ScInGa₂O₆ (space group Cm), biaxial ε∥ = +2%, (001) plane by DFT (PBE) → V/N 12.8 A^3/atom
Cs₂AgMnF₆ (space group Fm3̄m) by MACE-MPA-0 (machine-learned potential) → V/N 18.2 A^3/atom
GaAl₂B₃N₆ (space group Amm2) by DFT-LDA → V/N 11.0 A^3/atom
Hf2ZrTiO8 (space group Cm), at 8 GPa by DFT (PBEsol) → V/N 12.8 A^3/atom